DFT results

When a neutral tantalum antisite on the vanadium site in TaVW₄ (P4/mmm) (24-atom supercell, elemental reference states) is calculated with LAK (remark: doubtful: it includes the strain energy of another functional's geometry), the defect formation enthalpy ΔH_f is 0.3 eV.